Simulation summary

At the r²SCAN level, the Er-Pt-Ga compound ErPtGa [Pnma] (remark: metallic, and in good metals electrons carry most of the heat) shows a B/G of 3.59, a longitudinal sound velocity of 3.74 km/s, a transverse wave speed c$_{T}$ of 1.68 km/s, a mean acoustic wave velocity of 1.90 km/s, a Debye temperature T$_{D}$ of 212 K and a minimum phonon thermal conductivity of 0.56 W/(m K). At the r²SCAN level, the Hf-Pd-Zn-Sn compound HfPd$_{4}$Zn$_{2}$Sn [P4/mmm] shows a reflection dip wavelength λ$_{dip}$ of 610 nm and a reflectance at the dip of 43 %. At the r²SCAN level, CeAu4Cd2 [I4/mmm] shows an occupation n_4d per Cd atom of 10 and an E$_{F}$-referenced center of mass of the occupied Cd 4d partial DOS of -9.35 eV. According to r²SCAN+U, NaCuCo2F8 [Cmmm] has a cell volume per atom of 11.7 A^3/atom. At the r²SCAN level, Sr2HoIrO6 [C2/m] (remark: 4f levels left out) shows a calculated band gap of 0.00 eV. According to r²SCAN, NbNi2Pt2 [C2/c] has an average interband ε₂ between 800 and 2500 nm of 53. At the r²SCAN level, calcium titanium ruthenium oxide (CaTiRuO$_{6}$) [P$\bar{3}$] shows a formation enthalpy of -2.27 eV/atom. At the r²SCAN+rVV10 level, C12H9GdN2O8 [Cc] shows a site-projected magnetic moment of Gd of 6.88 μB. At the r²SCAN level, the Zr-Ir-In compound ZrIrIn [P$\bar{6}$2m] shows an ε″ (interband, 0.5 eV) of 33, an ε″ (interband, 0.75 eV) of 39, an ε″ (interband, 1 eV) of 27, an ε″ (interband, 1.25 eV) of 15, an ε″ (interband, 1.5 eV) of 11 and an ε″ (interband, 2 eV) of 22. According to r²SCAN, palladium silver germanide (Pd$_{6}$Ag$_{2}$Ge) [P$\bar{6}$2m] has an absorption cross section per unit volume of a small sphere in water from 400 to 700 nm of 19 μm²/μm³ and an absorption cross section per unit volume of a small sphere in water from 700 to 1350 nm of 4.9 μm²/μm³. At the r²SCAN+rVV10 level, Li$_{2}$KAsSe$_{4}$ [I$\bar{4}$2m] shows a band center ε_4p − E$_{VBM}$ of occupied Se states of -1.70 eV. At the r²SCAN+rVV10 level, potassium gold plutonium sulfide (KAuPuS$_{3}$) [Cmcm] shows a cell volume per atom of 24.4 A^3/atom.